Computed values

DFT (r2SCAN) run on a-InGaZnO4 (cooling rate 3 K/ps), O atom (bonded to 1 In, 1 Ga and 2 Zn; 2.74 Å from the defect) at interstitial H (charge -1; as H on metal; nearest metals Ga at 1.6 Å, In at 2.1 Å, Zn at 2.6 Å, Zn at 3.2 Å and Zn at 3.3 Å) (remark: such values missed their lab check; a learned potential made the glass; usually not the lowest form at this charge; includes a lasting rearrangement of the glass) finished: quadrupole coupling C_Q of ¹⁷O = -2.02 MHz, field-gradient asymmetry η = 0.48
LAK on r²SCAN geometries run on amorphous oxide of In and Ga in the atomic ratio 3:1, O atom (bonded to 3 In and 1 Ga at 1.90 to 2.35 Å), defect-free, quenched sample 3 (remark: such values missed their lab check; a learned potential made the glass) finished: quadrupole coupling C_Q of ¹⁷O = -2.98 MHz
HSE06 on r²SCAN geometries run on amorphous multicomponent oxide with In, Ga and Zn cations in a mole ratio of 1:2:1, O atom (bonded to 2 Ga and 2 Zn at 1.81 to 2.32 Å), defect-free, quenched sample 2 (remark: such values missed their lab check; a learned potential made the glass) finished: quadrupole coupling C_Q of ¹⁷O = 4.12 MHz
LAK on r²SCAN geometries run on amorphous multicomponent oxide with In, Ga and Zn cations in a mole ratio of 1:1:2, O atom (bonded to 3 In and 1 Zn; 3.52 Å from the defect) at an O vacancy (charge +2; the missing O was bonded to 2 In and 2 Zn; nearest metals In at 2.0 Å, Zn at 2.4 Å, In at 2.5 Å, Zn at 3.2 Å and Zn at 3.3 Å) (remark: such values missed their lab check; a learned potential made the glass; includes a lasting rearrangement of the glass) finished: quadrupole coupling C_Q of ¹⁷O = -2.31 MHz
HSE06 on r²SCAN geometries run on amorphous In-Ga-Zn oxide (In:Ga:Zn = 4:2:3), O atom (neighbours In at 2.10 Å (which has 6 O), In at 2.15 Å (5 O), In at 2.27 Å (6 O), In at 2.28 Å (5 O); 2.4 Å from the defect) at interstitial H (charge -1; as H on metal; nearest metals In at 1.8 Å, In at 2.0 Å, Ga at 2.1 Å, In at 2.6 Å and In at 3.5 Å) (remark: such values missed their lab check; a learned potential made the glass; usually not the lowest form at this charge) finished: quadrupole coupling C_Q of ¹⁷O = -1.36 MHz, field-gradient asymmetry η = 0.89
LAK on r²SCAN geometries run on amorphous oxide of In and Zn in the atomic ratio 1:5, O atom (bonded to 1 In and 2 Zn; to 1 In and 3 Zn without the defect; 3.56 Å from the defect) at an O vacancy holding two H (charge 0; as two H on metals; the missing O was bonded to 3 In; nearest metals In at 2.0 Å, In at 2.3 Å, In at 2.8 Å, Zn at 3.5 Å and Zn at 3.6 Å) (remark: such values missed their lab check; a learned potential made the glass) finished: quadrupole coupling C_Q of ¹⁷O = 3.82 MHz
DFT (r2SCAN) run on amorphous multicomponent oxide with In, Ga and Zn cations in a mole ratio of 10:1:1, O atom (bonded to 3 In; to 3 In and 1 Zn without the defect; 2.75 Å from the defect) at an O vacancy (charge 0; the missing O was bonded to 3 In; nearest metals In at 1.8 Å, In at 2.3 Å, In at 2.3 Å, In at 3.1 Å and In at 3.6 Å) (remark: such values missed their lab check; a learned potential made the glass; it may ionize in a larger cell) finished: quadrupole coupling C_Q of ¹⁷O = 3.27 MHz, field-gradient asymmetry η = 0.08
HSE06 on r²SCAN geometries run on amorphous multicomponent oxide with In, Ga and Zn cations in a mole ratio of 2:1:1, O atom (bonded to 1 In and 2 Ga; 3.68 Å from the defect) at an O vacancy holding one H (charge -1; as H on metal; the missing O was bonded to 1 In, 1 Ga and 2 Zn; nearest metals In at 1.8 Å, Zn at 2.0 Å, Zn at 2.3 Å, Ga at 2.7 Å and Ga at 3.5 Å) (remark: such values missed their lab check; a learned potential made the glass; it may ionize in a larger cell; metals trap two of the electrons, and in HSE06 such forms are almost never as stable as charge +1) finished: quadrupole coupling C_Q of ¹⁷O = 3.70 MHz
LAK on r²SCAN geometries run on amorphous multicomponent oxide with In, Ga and Zn cations in a mole ratio of 1:3:2, O atom (bonded to 1 In, 1 Ga and 2 Zn; to 1 In, 1 Ga and 1 Zn without the defect; 3.06 Å from the defect) at an O vacancy holding one H (charge -1; as H on metal; the missing O was bonded to 1 In and 2 Ga; nearest metals Ga at 1.5 Å, Ga at 1.7 Å, In at 2.7 Å, Zn at 3.1 Å and In at 3.5 Å) (remark: such values missed their lab check; a learned potential made the glass; metals trap two of the electrons, and in HSE06 such forms are almost never as stable as charge +1) finished: quadrupole coupling C_Q of ¹⁷O = -2.71 MHz
LAK on r²SCAN geometries run on amorphous multicomponent oxide with In, Ga and Zn cations in a mole ratio of 1:1:4, O atom (bonded to 1 In and 3 Zn; 3.48 Å from the defect) at interstitial H (charge -1; as H on metal; nearest metals Ga at 1.6 Å, Zn at 2.6 Å, Zn at 2.9 Å, Zn at 3.0 Å and Zn at 3.0 Å) (remark: such values missed their lab check; a learned potential made the glass; usually not the lowest form at this charge) finished: quadrupole coupling C_Q of ¹⁷O = 3.27 MHz
LAK on r²SCAN geometries run on amorphous In-Zn oxide (In:Zn = 1:1), O atom (bonded to 2 In and 2 Zn; to 2 In and 1 Zn without the defect; 2.11 Å from the defect) at an O vacancy holding one H (charge -1; as H on metal; the missing O was bonded to 2 In and 1 Zn; nearest metals In at 1.9 Å, Zn at 2.1 Å, In at 2.2 Å, In at 3.2 Å and Zn at 3.6 Å) (remark: such values missed their lab check; a learned potential made the glass; the structure isn't a minimum in HSE06; it may ionize in a larger cell; metals trap two of the electrons, and in HSE06 such forms are almost never as stable as charge +1) finished: quadrupole coupling C_Q of ¹⁷O = -1.62 MHz
DFT (r2SCAN) run on amorphous multicomponent oxide with In, Ga and Zn cations in a mole ratio of 3:2:1, O atom (bonded to 1 In, 1 Ga and 1 Zn at 1.82 to 2.07 Å), defect-free, quenched sample 2 (remark: such values missed their lab check; a learned potential made the glass) finished: quadrupole coupling C_Q of ¹⁷O = 3.74 MHz, field-gradient asymmetry η = 0.68
DFT (r2SCAN) run on amorphous multicomponent oxide with In, Ga and Zn cations in a mole ratio of 1:4:1, O atom (neighbours Ga at 1.86 Å (which has 5 O), Ga at 1.93 Å (4 O), Ga at 1.99 Å (4 O), Zn at 2.38 Å (5 O); 2.2 Å from the defect) at an O vacancy holding one H (charge +1; as H on metal; the missing O was bonded to 3 Ga; nearest metals Ga at 1.8 Å, Ga at 2.0 Å, Ga at 2.2 Å, Ga at 3.1 Å and Zn at 3.1 Å) (remark: such values missed their lab check; a learned potential made the glass) finished: quadrupole coupling C_Q of ¹⁷O = 5.34 MHz, field-gradient asymmetry η = 0.25
r²SCAN with semicore states run on amorphous In-Zn oxide (In:Zn = 2:1), O atom (bonded to 2 In and 2 Zn at 1.97 to 2.19 Å), defect-free, quenched sample 2 (remark: such values missed their lab check; a learned potential made the glass) finished: quadrupole coupling C_Q of ¹⁷O = 3.31 MHz
LAK on r²SCAN geometries run on amorphous In-Zn oxide (In:Zn = 1:3), O atom (bonded to 1 In and 4 Zn; 3.68 Å from the defect) at interstitial H (charge +1; as a hydroxyl; nearest metals Zn at 2.2 Å, Zn at 2.3 Å, In at 2.7 Å, In at 2.8 Å and Zn at 2.9 Å) (remark: such values missed their lab check; a learned potential made the glass) finished: quadrupole coupling C_Q of ¹⁷O = -1.87 MHz
HSE06 on r²SCAN geometries run on amorphous multicomponent oxide with In, Ga and Zn cations in a mole ratio of 2:2:1, O atom (bonded to 2 Ga and 1 Zn at 1.84 to 2.02 Å), defect-free, quenched sample 5 (remark: such values missed their lab check; a learned potential made the glass) finished: quadrupole coupling C_Q of ¹⁷O = 5.81 MHz
DFT (r2SCAN) run on glassy Ga2O3, O atom (bonded to 3 Ga at 1.85 to 2.01 Å) (the higher in coupling of 2 such), defect-free, quenched sample 2 (remark: such values missed their lab check; a learned potential made the glass) finished: quadrupole coupling C_Q of ¹⁷O = 4.84 MHz, field-gradient asymmetry η = 0.50
LAK on r²SCAN geometries run on amorphous In-Ga-Zn oxide (In:Ga:Zn = 3:1:2), O atom (bonded to 1 In, 1 Ga and 1 Zn; 3.77 Å from the defect) at an O vacancy holding two H (charge +2; as one H on metal and a hydroxyl; the missing O was bonded to 2 In and 1 Ga; nearest metals Ga at 1.8 Å, In at 2.2 Å, In at 2.4 Å, Ga at 3.4 Å and Zn at 3.5 Å) (remark: such values missed their lab check; a learned potential made the glass) finished: quadrupole coupling C_Q of ¹⁷O = 4.26 MHz
LAK on r²SCAN geometries run on amorphous Ga-Zn oxide (Ga:Zn = 1:2), O atom (bonded to 2 Ga and 2 Zn; 3.47 Å from the defect) at an O vacancy (charge 0; the missing O was bonded to 1 Ga and 3 Zn; nearest metals Zn at 1.5 Å, Ga at 1.7 Å, Zn at 2.0 Å, Zn at 3.1 Å and Zn at 3.2 Å) (remark: such values missed their lab check; a learned potential made the glass) finished: quadrupole coupling C_Q of ¹⁷O = 4.17 MHz
DFT (r2SCAN) run on amorphous multicomponent oxide with In, Ga and Zn cations in a mole ratio of 5:1:3, O atom (bonded to 2 In and 1 Ga; 2.54 Å from the defect) at an O vacancy (charge +2; the missing O was bonded to 3 In; nearest metals In at 2.1 Å, In at 2.4 Å, In at 2.5 Å, Ga at 3.1 Å and Zn at 3.5 Å) (remark: such values missed their lab check; a learned potential made the glass) finished: quadrupole coupling C_Q of ¹⁷O = 3.38 MHz, field-gradient asymmetry η = 0.61
LAK on r²SCAN geometries run on amorphous In-Ga oxide (In:Ga = 1:1), O atom (bonded to 3 Ga; 2.73 Å from the defect) at an O vacancy holding one H (charge -1; as H on metal; the missing O was bonded to 1 In and 2 Ga; nearest metals Ga at 1.9 Å, Ga at 2.0 Å, In at 2.2 Å, In at 3.1 Å and Ga at 3.2 Å) (remark: such values missed their lab check; a learned potential made the glass; it may ionize in a larger cell; metals trap two of the electrons, and in HSE06 such forms are almost never as stable as charge +1) finished: quadrupole coupling C_Q of ¹⁷O = 3.94 MHz
DFT (r2SCAN) run on amorphous oxide of Ga and Zn in the atomic ratio 1:1, O atom (bonded to 2 Ga and 1 Zn; 3.22 Å from the defect) at interstitial H (charge +1; as a hydroxyl; nearest metals Zn at 2.3 Å, Zn at 2.4 Å, Zn at 2.5 Å, Zn at 2.8 Å and Zn at 3.2 Å) (remark: such values missed their lab check; a learned potential made the glass) finished: quadrupole coupling C_Q of ¹⁷O = 4.46 MHz, field-gradient asymmetry η = 0.41
HSE06 on r²SCAN geometries run on amorphous oxide of In and Zn in the atomic ratio 5:1, O atom (bonded to 3 In; 3.01 Å from the defect) at interstitial H (charge -1; as a hydroxyl; nearest metals In at 2.6 Å, In at 2.7 Å, In at 2.8 Å, In at 2.9 Å and In at 2.9 Å) (remark: such values missed their lab check; a learned potential made the glass; it may ionize in a larger cell; metals trap two of the electrons, and in HSE06 such forms are almost never as stable as charge +1; includes a lasting rearrangement of the glass) finished: quadrupole coupling C_Q of ¹⁷O = 5.38 MHz